Calculated properties

PBEsol on HSE06 geometries run on monoclinic hafnium dioxide (P2₁/c), Ti–O defect pair (Ti_Hf–Oᵢ), charge +1, spin 1/2, about C1 symmetry, nucleus: Hf with 8 O at 2.04 to 2.75 Å, 2.75 Å from the atom with the most spin (remark: the isotropic part lacks core polarization) finished: isotropic ¹⁷⁷Hf hyperfine coupling a = 5.24 MHz, axial ¹⁷⁷Hf hyperfine coupling b (A∥ = a + 2b) = 2.16 MHz